With PBE0-D3(BJ)/SMD//B3LYP-D4, we obtain for the aqueous cleavage of the Si-F bond of Si(OSiH3)3-F (a cluster model of fluorinated SiO2) by H3PO4 (1 M etchant, 3 more waters treated explicitly, associative channel) (remark: this method missed its lab check) a ΔG(INT) vs. separated reactants (adduct, 25 °C) of 38.0 kJ mol⁻¹.
Calculations on Ti-O bond breaking by NH3(aq) in TiO2 modeled as a Ti(OH)3-OTi(OH)3 cluster (extra explicit waters: 3, etchant: 1 M, path: new group binds to the metal first) with r2SCAN-D4/SMD//B3LYP-D4 (remark: this method missed its lab check; includes the metal's uptake of water; the metal may hold too few waters; forms with a further bridge, which can be much lower, were left out) yield a Gibbs free energy of the intermediate (bond intact, new non-water ligand on the metal) relative to the separated reactants at 25 °C of 1.8 kJ mol⁻¹ and a Gibbs free energy change ΔG on going from the separated reactants to the second TS (Ti–O scission) at 25 °C of 36.6 kJ mol⁻¹.